{"formula": "CuBr", "sg": "Pa-3", "case": "at 4 GPa", "measured": "CuBr (sphalerite, F-43m) at ambient pressure: density 5.26 g/cm³ (shock-synthesized, metastable contracted cell)", "xc": "GGA-PBEsol", "length of lattice vector a [Å]": 6.652, "calculated density [g/cm^3]": 6.474, "mean nearest-neighbour (NN) spacing [Å]": 2.384, "shortest bond length from Br to its first coordination sphere [Å]": 2.384, "maximum first-shell bond length around bromine [Å]": 2.580, "ΔV/V [%]": -5.357}